First-principles data

crystal & space group & case & functional & result \\
\hline
ordered Ga₀.₅Al₀.₅P & P4̄m2 & -0.5% (001) biaxial strain & DFT (PBEsol) & mean atomic volume 20.2 Å3/atom \\
Na₄BaAs₂ & R3̄m & - & vdW-DF-cx & hole effective mass (harmonic mean over directions) 0.617 mₑ; arithmetic mean of the Voigt and Reuss shear moduli 17.36 GPa; E_Hill 42.85 GPa; elastic modulus C11 57.69 GPa; elastic modulus C12 18.40 GPa \\